crystal  symmetry  case  theory  remark  result
hexagonal Al1 C1 V2  P6₃/mmc, #194  H bound to the C vacancy  r2SCAN+rVV10 on rescaled r2SCAN geometries  not checked against measurements  common logarithm of the vacancy content per matrix atom that puts half of the H in H–vacancy complexes at 100 °C -16.7; common logarithm of the vacancy content per matrix atom that puts half of the H in H–vacancy complexes at 400 °C -9.3; common logarithm of the vacancy content per matrix atom that puts half of the H in H–vacancy complexes at 800 °C -5.9
a-HfAl₂O₅  -  one H2O molecule, at one supercell's bottleneck, with a closest H–O contact of 1.30 Å and its centre 1.73 Å from the nearest atom of the empty host  transition-state theory on r2SCAN+rVV10  not checked against measurements; a learned potential made the glass; may hold only below about 10^-1 Pa; for the intact gas, which may also react with the glass; uncertain by an order of magnitude or more; a real film may be far more permeable  cell-specific log10 permeability (mol/(m s Pa), dilute gas, T = 25 °C) -39.7
MoOI₂ adsorbed on the Mo(110) surface  -  -  rev-vdW-DF2  some starts fell apart, so it may be short-lived  minimum Mo(ads)-Mo(surf) bond distance 2.37 Å; nearest surface Mo distance from adsorbate I 2.82 Å; nearest surface Mo distance from adsorbate O 2.08 Å; r_max(Mo–I), adsorbate-internal bonds 3.27 Å; intra-adsorbate Mo–O bond length 2.22 Å
Ru(cymene)(chd) adsorbed on Ru(0001) precovered with 3.8 NH per nm²  -  1.59 nm² cell, chd: 1,3-cyclohexadiene, cymene: p-cymene  rev-vdW-DF2  this method missed its lab check on clean surfaces  binding energy to the surface (negative if bound) -1.08 eV
CCHCHCHC bound to the silicon-terminated (101̄1) face of hexagonal-phase MoSi₂  -  -  rev-vdW-DF2  -  q_Bader(ads) -2.93 e; work function change upon adsorption at one adsorbate per 1.07 nm² -0.43 eV; top harmonic vibrational frequency of the adsorbed species 3080 cm^-1
cobalt–silver neutral-atom pair in isolation  -  b = 0 trajectory on the lowest electronic state found, as a function of relative translational energy  scalar-relativistic MP2  not checked against measurements; less sure, as one determinant describes the pair poorly  closest-approach distance at 30 eV 1.325 Å; closest-approach distance at 100 eV 1.059 Å
gas-phase DEA channel SiCl₃(OAc) + e⁻ → SiCl₃ + OAc⁻  -  -  ωB97M-V//ωB97X-D3(BJ)  not checked against measurements  reaction threshold energy from thermochemistry at 0 K 1.86 eV
Sc-doped antipolar orthorhombic Pbca Hf₀.₅Zr₀.₅O₂ with 6.25% Sc on the cation sites and 1.56% charge-compensating O vacancies on the O sites  -  Hf₁₅Zr₁₅Sc₂O₆₃ SQS supercell, one configuration, matched to the polar phase's (111) plane at +2% biaxial strain, own lowest-energy orientation  HSE06 on r2SCAN+rVV10 geometries  not checked against measurements  calculated E_gap (counting any defect levels) 5.21 eV
Q³ α-cristobalite SiO₂(101) surface (4.9 SiOH nm⁻²)  -  band of the antisymmetric Mo-Cl stretch of Cl bonded to Mo (one mode per cell) at the reacting site before the step O-MoCl4* + H2O → O-MoCl3(OH)* + HCl (earlier: MoCl5 binds at O-H and loses Cl as HCl), computational cell 1.6 nm² in area  rev-vdW-DF2  -  average length of the stretching bonds 2.253 Å
hydroxylated monoclinic HfO₂(1̄11) with 2.3 terminal OH, 2.3 bridging OH and 2.3 H₂O per nm², with ClF₃ adsorbed  -  molecular adsorption, coverage 0.76 nm⁻²  r2SCAN+rVV10  partly dissociated, with a bond stretched by over 18%  total Bader charge summed over the adsorbate atoms, net of nuclear charge -0.44 e; VL shift upon adsorption 0.53 eV
gas-phase DEA reaction CHF₂OCH₃ + e⁻ → CHF₂OCH₂ + H⁻  -  parent molecule: difluoromethyl methyl ether  B2GP-PLYP-D3(BJ)//ωB97X-D3(BJ)  not checked against measurements  reaction threshold energy from thermochemistry at 0 K 3.65 eV
zb-AlN:Ca,Hf with Ca on 16.7% and Hf on 16.7% of cation sites  -  σ = 0, single SQS configuration, Al₃₂Ca₈Hf₈N₄₈  HSE06 on r2SCAN+rVV10 geometries  not checked against measurements  ΔE relative to wurtzite 76.7 meV per formula unit
RuAl (110) face, CsCl-type, carrying 8.0 deposited hydrogen atoms per square nanometre, put down at random and annealed  -  sample-averaged (N = 2), 101 Å² surface area per cell  r2SCAN + Boltzmann transport  this method missed its lab check on pure metals  diffusivity of surface scattering, 1 - p (0 if perfectly specular) 0.550; resistivity increase due to surface scattering times film thickness, per surface, for thick films, averaged over the direction of current flow 6.00 μΩ cm nm; dρ/d(1/t) per surface in the thick-film limit, J ∥ [001] 2.10 μΩ cm nm; dρ/d(1/t) per surface in the thick-film limit, J ∥ [11̄0] 9.89 μΩ cm nm
a Si dangling bond (backed by two O and one Si) near the interface of SiO2 on Si(111)  -  1.4 Å into the amorphous SiO2 from interface 1, total charge 0, reaction: Si• + NH3 → Si-NH2 + H  r2SCAN+rVV10  one path at one site in one model; the released atom ends up bonded, not free; an end point may not be fully relaxed; the path dips below its end; not checked against measurements  ΔE_rxn -0.76 eV
cyclo[CH(SiCl)CHCHCHCH] adsorbed on Si-terminated CoSi2(111)  -  -  r2SCAN+rVV10//rev-vdW-DF2  the same calculation in rev-vdW-DF2 missed its lab check  formation energy ΔEf with respect to gaseous HCl, SiH₄, CH₄ and H₂ 4.43 eV
dissociation of [Ni(HO₂)(H₂O)₅]⁺ into [Ni(HO₂)(OH)(H₂O)₄] and H⁺ in aqueous solution  -  ligand, in any protonation state: peroxide  LC-ωPBE-D3(BJ)/SMD//B3LYP-D4 with no outer waters and a literature proton hydration energy  the same calculation in ωB97M-V/SMD missed its lab check; the method's mean absolute error on like measurements is 4.1 log units  acidity constant pK_a at 25 °C 13.2